Simulation summary

CsRbLi4Br6 (C2/m, No. 12) / r²SCAN / effective mass of electrons: 0.37 m₀